Simulation summary

PBEsol ΔSCF on r²SCAN+rVV10 geometries gives a Cl atom (in AlCl2; bonded to Al) of the adsorbed product of the step AlCl3 → AlCl2* + Cl* on clean Ta(110) surface (coverage 0.81 per nm²) (remark: not checked against measurements; the product may have lower forms; a charge-transfer final state, so the main line may lie higher) a BE(Cl 2p3/2) + Φ(adsorbate-free surface) − BE(Cl 2p3/2, Cl bonded to Al in AlCl3 gas) of -2.79 eV.
PBEsol gives the band of the bend of OH bonded to Si (mixed with the Si-O stretch of OH bonded to Si; motion of the slab's own bonds; the higher in wavenumber of 2 such; 2 modes per cell) at the reacting site after the step O-SiMe3* + MoO2Cl2 → O-MoO2Cl* + SiMe3Cl (earlier: SiMe3(NMe2) binds at O-H and loses NMe2 as HNMe2) on α-cristobalite SiO2(101) with 4.9 single silanols per nm² (1.6 nm² cell) (remark: such values missed their lab check in r2SCAN+rVV10; the product may have lower forms) an intensity-weighted mean harmonic frequency of 967 1/cm.
HSE06 gives Sn on Ga's site next to interstitial O in beta-Ga2O3 [C2/m] (charge 0, spin 1/2, on the Ga site with 6 O at a mean 2.00 Å, about C1 symmetry, nucleus: Ga with 5 O at 1.83 to 2.22 Å, 2.22 Å from the atom with the most spin) (remark: this charge is never the stable one; the isotropic part lacks core polarization) a principal value of A(⁶⁹Ga) closest to zero of -64.1 MHz, an intermediate-magnitude principal value of the ⁶⁹Ga hyperfine tensor of -65.9 MHz and a gallium-69 hyperfine parameter along the principal axis of strongest coupling of -70.0 MHz.
HSE06-D3(BJ)//r²SCAN+rVV10 gives the reaction Cu* + 2 Cl* + 2 PEt3(g) → Cu vacancy + CuCl2(PEt3)2(g) at a top Cu atom (originally bonded to 4 Cl) on (001) surface of CuCl2 (1.67 nm² cell) (remark: not checked against measurements; a lower magnetic state may exist; its electronic state is in doubt) an energy change of the overall reaction per etched atom of 0.51 eV.
RPBE on r²SCAN geometries predicts that K migration by the vacancy mechanism in W [Pm-3n] (on W's site, paired with a vacancy of W) (remark: not checked against measurements) has an activation energy for migration in the [010] direction of 4.65 eV, an upper bound on the migration barrier for three-dimensional diffusion of 5.14 eV, a highest transition-state energy among the impurity hops, referenced to the ground-state impurity–vacancy complex of 4.65 eV and a solute–vacancy binding energy (positive = attractive) of 3.10 eV.
optB88-vdW//rev-vdW-DF2 predicts that the step in which adsorbed CH2CH(CH)O and adsorbed O react to give adsorbed CHCH(CH)O and adsorbed OH on Ir(100) (remark: the same calculation in rev-vdW-DF2 missed its lab check) has an activation barrier with respect to the separately adsorbed reactants of 1.15 eV.
LAK ΔSCF on r²SCAN geometries gives a C atom (bonded to 6 Ti at 2.01 to 2.16 Å; 4.1 Å from the defect's centre; 2.0 Å into the electrode from the electrode's outer plane) at F on C's site (2.1 Å into the electrode from the electrode's outer plane) in a stack of Ti3AlC(001)/monoclinic HfO2(001)/Ti3AlC(001) (remark: atoms' shifts narrowly missed their lab check; one small model of the interface; includes a wider rearrangement of the stack; the stack's own moments are left out) a C 1s CEBE (zero at E_F, scale calibrated to one measured line) of 282.12 eV and a C 1s core-level shift relative to the mean binding energy inside the defect-free electrode of 0.11 eV.
RPBE on r²SCAN geometries gives Pt impurity in iridium dioxide [P4_2/mnm] (rich limits set by the pure elements or spontaneous vacancies, ignoring other compounds) (remark: the same calculation in r2SCAN missed its lab check; this route is in doubt) a Q (V_Ir mechanism, equilibrium, Ir-rich, from the most stable site) of 6.20 eV and an activation energy for Ir-vacancy-mediated diffusion at equilibrium under O-rich conditions, referenced to the most stable site of 4.37 eV.
HSE06 gives As on the Sb site in BiSbTe3 [P2/m] (an ordered alloy) a nearest-neighbour As–Te distance, charge state 0 of 2.74 Å and a Δr(As) from the lattice site, q = 0 of 0.03 Å.
binary-encounter-Bethe (BEB) theory on G0W0 levels//ωB97X-D3(BJ) gives gaseous Ti(vinyl)(NMe2)3 (name: tris(dimethylamido)(vinyl)titanium) (remark: not checked against measurements) an electron-impact ionization rate constant (Maxwellian EEDF, T_e = 2 eV) of 1.5e-15 m³/s, an electron-impact ionization rate constant (Maxwellian EEDF, T_e = 3 eV) of 1e-14 m³/s, an electron-impact ionization rate constant (Maxwellian EEDF, T_e = 5 eV) of 5.6e-14 m³/s and an electron-impact ionization rate constant (Maxwellian EEDF, T_e = 10 eV) of 2.7e-13 m³/s.
PBE0-D3(BJ)/SMD//B3LYP-D4 predicts that the wet-etch step in which aqueous NH2O⁻ cleaves Si(OH)3-H at the Si-H bond (3 further explicit waters, etchant at 1 mol/L, associative path) (remark: this method missed its lab check; in ωB97M-V/SMD it lies below a neighboring minimum, so is no barrier from that side) has a ΔG(TS3, H transfer) vs. separated reactants at 25 °C of 5.2 kJ mol⁻¹.
r²SCAN-D4/SMD//B3LYP-D4 predicts that the oxidation of the Si-Si bond in the SiH(OSiH3)2-SiH3 cluster (a model for the native oxide of silicon) by H2O2 in the presence of HCl in aqueous medium (3 further explicit waters, etchant at 1 mol/L, its parts already together, one-step oxidation) (remark: this method missed its lab check; the change with temperature is unreliable) has a log10 of the Eyring rate constant per bond (s⁻¹) at 80 °C and 1 M preassociated etchant of -0.4.
rev-vdW-DF2 gives the band of the Ge-Si stretch of Si bonded to three Cl and Ge (mixed with the symmetric Si-Cl stretch of Cl bonded to Si; skeletal bend at Si bonded to three Cl and Ge; one mode per cell) at the reacting site after the step SiCl2(g) + Cl* → SiCl3* (at a surface Ge atom next to Ge) on chlorine-covered 2×1 silicon (001) surface (2.4 nm² cell) (remark: not checked against measurements; the product may have lower forms) a per-cell infrared absorption intensity for light polarized normal to the surface of 0.3 km/mol.
r²SCAN+rVV10 predicts that (Si, Ce) co-doped monoclinic Hf0.5Zr0.5O2 (P21/c) with 6.25% Si and 6.25% Ce on the cation sites (stress-free, one quasi-random Hf14Zr14Si2Ce2O64 cell) (remark: the monoclinic phase is strongly distorted) has a mean Born charge of silicon of 3.92 e, a mean Born charge of hafnium of 5.14 e, a mean Born charge of zirconium of 5.26 e, a mean Born charge of cerium of 5.48 e and a mean Born charge of oxygen of -2.57 e.
ωB97X-D3(BJ) gives gaseous CoCl2(thf)⁻ (triplet, in loosely held pieces, anion of: dichloro(tetrahydrofuran)cobalt) a zero-point energy of 3.286 eV.
ωB97M-V/C-PCM//B3LYP-D4 predicts that the aqueous cleavage of the Ge-Ge bond of GeH3-GeH3 (a cluster model of germanium) by water (helped by H3PO4) (3 further explicit waters, etchant at 1 mol/L, direct path with no adduct) (remark: this method missed its lab check; the change with temperature is unreliable; ωB97M-V's barriers for Ge and SiGe are far above those from measured etch rates) has a log10 of the Eyring rate constant per bond (s⁻¹) at 80 °C and 1 M etchant of -17.6 and a log10 of the Eyring rate constant per bond (s⁻¹) at 160 °C and 1 M etchant of -13.7.